{"formula": "orthorhombic WYC2(001) surface", "sg": "Pnma, no. 62", "xc": "PBEsol", "surface energy per unit area [J/m2]": 2.1}
{"formula": "monoclinic MoTaTi4(20-1) surface", "sg": "C2/m, no. 12", "xc": "r2SCAN", "surface energy per unit area [J/m2]": 2.1}
{"formula": "hexagonal Fe3Zr2Ge(21-30) surface", "sg": "P63/mmc, no. 194", "xc": "r2SCAN", "surface energy per unit area [J/m2]": 2.3}
{"formula": "scheelite-type BaMoO4", "sg": "I41/a", "case": "(114) surface", "xc": "r2SCAN", "surface energy per unit area [J/m2]": 0.5}
{"formula": "ungemachite (K3Na8Fe(NO3)2(SO4)6·6H2O)", "case": "(10-11) surface", "xc": "r2SCAN+U+rVV10", "surface energy per unit area [J/m2]": 0.4}
{"formula": "orthorhombic Sn2Ti(111) surface", "sg": "Fddd, no. 70", "xc": "r2SCAN", "surface energy per unit area [J/m2]": 1.0}
{"formula": "cubic NdSb(100) surface", "sg": "Fm-3m, no. 225", "xc": "r2SCAN", "surface energy per unit area [J/m2]": 0.6}
{"formula": "cubic Cs16BrF15(100) surface", "sg": "Fm-3m, no. 225", "xc": "r2SCAN", "remark": "perhaps lowered by a distortion", "surface energy per unit area [J/m2]": 0.2}
{"formula": "Tl5Nb2S4Br9", "sg": "Immm", "case": "(011) surface", "xc": "r2SCAN+rVV10", "surface energy per unit area [J/m2]": 0.3}
{"formula": "tetragonal Zn11Ca(112) surface", "sg": "I41/amd, no. 141", "xc": "r2SCAN", "surface energy per unit area [J/m2]": 1.2}
{"formula": "K4Zr5O12", "sg": "P-3m1", "case": "(11-22) surface", "xc": "r2SCAN", "surface energy per unit area [J/m2]": 1.0}
{"formula": "4H hexagonal perovskite RhBaO3(10-11) surface", "xc": "r2SCAN", "surface energy per unit area [J/m2]": 1.0}